Simulation summary

Compound & Symmetry & Method & Result \\
\hline
Rb₂CdGeTe₄ & I-42m & r²SCAN+rVV10 with the gap of HSE06, with independent particles & largest principal refractive index in the long-wavelength limit 2.77; effective single-oscillator energy 4.2 eV \\
TiTa₄ & R-3m & r2SCAN & enthalpy of formation 0.04 eV/atom \\